Computed values

Within LAK with a full core hole on r2SCAN geometries, an O atom (neighbours Ga at 1.83 Å (which has 4 O), Ga at 1.85 Å (4 O), Ga at 1.98 Å (5 O)) in amorphous In-Ga oxide (In:Ga = 1:5) (defect-free, quenched sample 1, 1 eV broadening, energy scale calibrated to ZnO's measured peak) (remark: not checked against measurements; a learned potential made the glass) is found to have an O K-edge XANES peak cross-section (only peak) of 1.23 Mb.
Within r2SCAN with half a core hole, an O atom (neighbours Ga at 1.84 Å (which has 4 O), Ga at 1.86 Å (4 O), Zn at 1.98 Å (4 O)) in amorphous GaZnO_x (Ga/Zn = 1/1) (defect-free quenched configuration #7, spectral broadening 1 eV, measured ZnO peak used as the energy calibration standard) (remark: not checked against measurements; a learned potential made the glass) is found to have an O K-edge XANES peak height (absolute cross section, peak 1 of 2) of 0.90 Mb and an O K-edge XANES peak height (absolute cross section, 2nd of 2 peaks) of 1.41 Mb.
Within r2SCAN with half a core hole, an O atom (neighbours Zn at 1.92 Å (which has 4 O), Ga at 1.94 Å (5 O), Zn at 1.96 Å (4 O), Zn at 2.09 Å (4 O)) in non-crystalline In–Ga–Zn oxide with [In]:[Ga]:[Zn] = 1:3:6 (defect-free quenched configuration #7, spectral broadening 1 eV, measured ZnO peak used as the energy calibration standard) (remark: not checked against measurements; a learned potential made the glass) is found to have an O K-edge XANES peak height (absolute cross section, peak 1 of 4) of 0.96 Mb, an O K-edge XANES peak height (absolute cross section, 2nd of 4 peaks) of 0.80 Mb, an O K-edge XANES peak cross-section (peak 3 of 4) of 0.95 Mb and a photoabsorption cross-section σ at O K-edge peak 4 of 4 of 0.67 Mb.
Within LAK with a full core hole on r2SCAN geometries, an O atom (neighbours In at 2.11 Å (which has 6 O), In at 2.11 Å (6 O), In at 2.27 Å (6 O), In at 2.64 Å (6 O)) in In₂O₃ in the amorphous state (defect-free quenched configuration #5, spectral broadening 1 eV, measured ZnO peak used as the energy calibration standard) (remark: not checked against measurements; a learned potential made the glass) is found to have an O K-edge XANES peak height (absolute cross section, peak 1 of 4) of 1.17 Mb, an O K-edge XANES peak height (absolute cross section, 2nd of 4 peaks) of 0.55 Mb, an O K-edge XANES peak cross-section (peak 3 of 4) of 0.70 Mb and a photoabsorption cross-section σ at O K-edge peak 4 of 4 of 0.33 Mb.
An O atom (neighbours Ga at 1.89 Å (which has 5 O), In at 2.11 Å (5 O), In at 2.14 Å (5 O), In at 2.36 Å (6 O)) in amorphous InGaO_x (In/Ga = 1/2) (defect-free quenched configuration #4, spectral broadening 1 eV, measured ZnO peak used as the energy calibration standard) was studied in r2SCAN with half a core hole (remark: not checked against measurements; a learned potential made the glass), where its O K-edge XANES peak height (absolute cross section, peak 1 of 5) equals 0.89 Mb, its O K-edge XANES peak height (absolute cross section, 2nd of 5 peaks) equals 0.88 Mb, its O K-edge XANES peak cross-section (peak 3 of 5) equals 0.65 Mb, its photoabsorption cross-section σ at O K-edge peak 4 of 5 equals 0.98 Mb and its photoabsorption cross-section σ at O K-edge peak 5 of 5 equals 0.53 Mb.
Within LAK with a full core hole on r2SCAN geometries, an O atom (neighbours Zn at 2.03 Å (which has 5 O), In at 2.04 Å (4 O), In at 2.13 Å (5 O); 2.52 Å from the defect) at an O vacancy (charge +2; the missing O was bonded to 3 In; nearest metals In at 2.2 Å, In at 2.3 Å, In at 2.6 Å, Ga at 3.3 Å and Zn at 3.7 Å) in low-density amorphous structure of InGaZnO₄ at 4.75 grams per cubic centimetre (1 eV broadening applied, energy calibrant: measured ZnO peak) (remark: not checked against measurements; a learned potential made the glass; includes a lasting rearrangement of the glass) is found to have an O K-edge XANES peak height (absolute cross section, peak 1 of 5) of 0.32 Mb, an O K-edge XANES peak height (absolute cross section, 2nd of 5 peaks) of 0.82 Mb, an O K-edge XANES peak cross-section (peak 3 of 5) of 0.79 Mb, a photoabsorption cross-section σ at O K-edge peak 4 of 5 of 0.64 Mb and a photoabsorption cross-section σ at O K-edge peak 5 of 5 of 0.52 Mb.
An O atom (neighbours Ga at 1.83 Å (which has 4 O), Ga at 1.95 Å (6 O), Zn at 1.98 Å (5 O)) in non-crystalline In–Ga–Zn oxide with [In]:[Ga]:[Zn] = 1:2:1 (defect-free quenched configuration #8, spectral broadening 1 eV, measured ZnO peak used as the energy calibration standard) was studied in r2SCAN with half a core hole (remark: not checked against measurements; a learned potential made the glass), where its O K-edge XANES peak height (absolute cross section, peak 1 of 3) equals 1.28 Mb, its O K-edge XANES peak height (absolute cross section, 2nd of 3 peaks) equals 0.94 Mb and its O K-edge XANES peak cross-section (peak 3 of 3) equals 0.49 Mb.
Within LAK with a full core hole on r2SCAN geometries, an O atom (neighbours Zn at 1.97 Å (which has 4 O), Zn at 2.09 Å (5 O), In at 2.10 Å (5 O), In at 2.18 Å (6 O)) in amorphous In-Ga-Zn oxide (In:Ga:Zn = 2:1:2) (defect-free, quenched sample 7, 1 eV broadening, energy scale calibrated to ZnO's measured peak) (remark: not checked against measurements; a learned potential made the glass) is found to have an O K-edge XANES peak height (absolute cross section, peak 1 of 2) of 0.94 Mb and an O K-edge XANES peak height (absolute cross section, 2nd of 2 peaks) of 0.67 Mb.
An O atom (neighbours Zn at 1.96 Å (which has 4 O), Zn at 1.97 Å (3 O), Zn at 2.05 Å (4 O), Zn at 2.09 Å (4 O); 2.95 Å from the defect) at an O vacancy (charge 0; the missing O was bonded to 2 Ga and 1 Zn; nearest metals Ga at 1.6 Å, Ga at 1.8 Å, Zn at 2.5 Å, Zn at 3.0 Å and Zn at 3.4 Å) in amorphous Ga-Zn oxide (Ga:Zn = 1:5) (1 eV broadening, energy scale calibrated to ZnO's measured peak) was studied in LAK with a full core hole on r2SCAN geometries (remark: not checked against measurements; a learned potential made the glass), where its O K-edge XANES peak height (absolute cross section, peak 1 of 4) equals 1.11 Mb, its O K-edge XANES peak height (absolute cross section, 2nd of 4 peaks) equals 0.78 Mb, its O K-edge XANES peak cross-section (peak 3 of 4) equals 0.50 Mb and its photoabsorption cross-section σ at O K-edge peak 4 of 4 equals 0.54 Mb.
An O atom (neighbours Zn at 1.93 Å (which has 4 O), Zn at 1.98 Å (4 O), Zn at 2.03 Å (4 O), In at 2.25 Å (5 O)) in amorphous InZnO_x (In/Zn = 1/3) (defect-free quenched configuration #7, spectral broadening 1 eV, measured ZnO peak used as the energy calibration standard) was studied in LAK with a full core hole on r2SCAN geometries (remark: not checked against measurements; a learned potential made the glass), where its O K-edge XANES peak height (absolute cross section, peak 1 of 5) equals 1.04 Mb, its O K-edge XANES peak height (absolute cross section, 2nd of 5 peaks) equals 0.88 Mb, its O K-edge XANES peak cross-section (peak 3 of 5) equals 0.57 Mb, its photoabsorption cross-section σ at O K-edge peak 4 of 5 equals 0.40 Mb and its photoabsorption cross-section σ at O K-edge peak 5 of 5 equals 0.34 Mb.
Within r2SCAN with a full core hole, the mean spectrum of 56 random O atoms in amorphous InZnO_x (In/Zn = 1/1) (pristine, broadened by 1 eV, energies aligned to the experimental peak of ZnO) (remark: not checked against measurements; a learned potential made the glass) is found to have an O K-edge XANES peak height (absolute cross section, peak 1 of 2) of 0.91 Mb and an O K-edge XANES peak height (absolute cross section, 2nd of 2 peaks) of 0.76 Mb.
An O atom (neighbours In at 2.06 Å (which has 5 O), In at 2.07 Å (6 O), In at 2.14 Å (6 O)) in amorphous In-Ga-Zn oxide (In:Ga:Zn = 3:2:1) (defect-free, quenched sample 5, 1 eV broadening, energy scale calibrated to ZnO's measured peak) was studied in LAK with a full core hole on r2SCAN geometries (remark: not checked against measurements; a learned potential made the glass), where its O K-edge XANES peak height (absolute cross section, peak 1 of 3) equals 1.05 Mb, its O K-edge XANES peak height (absolute cross section, 2nd of 3 peaks) equals 0.76 Mb and its O K-edge XANES peak cross-section (peak 3 of 3) equals 0.55 Mb.